First-principles data

GaN (hexagonal, P63mc) with 2.78% F occupancy on the N site (1.2×10²¹ cm⁻³), periodic array of neutral dopants, at the undoped r2SCAN lattice, site symmetry m by r²SCAN (remark: not checked against measurements; another form is close in energy, and other methods may prefer it) → mean F nearest-neighbour bond length 2.238 Å, shortest F nearest-neighbor distance 1.919 Å, maximum nearest-neighbor (NN) distance d_max of F 2.863 Å, F off-center displacement 1.10 Å, average nearest-neighbor distance of the replaced atom in the undoped crystal 1.948 Å, average relative change in lattice parameter for an unconstrained cell 0.194 %
2H-phase WSe2 (P63/mmc) with 6.25% substitution of F for Se (dopant density 2.0×10²¹ cm⁻³), bulk layered crystal, periodic array of neutral dopants, at the undoped r2SCAN+rVV10 lattice, site symmetry m by r2SCAN+rVV10 (remark: not checked against measurements; another form is close in energy, and other methods may prefer it) → mean F nearest-neighbour bond length 2.378 Å, shortest F nearest-neighbor distance 2.169 Å, maximum nearest-neighbor (NN) distance d_max of F 2.797 Å, F off-center displacement 0.48 Å, M_tot per dopant 1 Bohr magnetons, average nearest-neighbor distance of the replaced atom in the undoped crystal 2.533 Å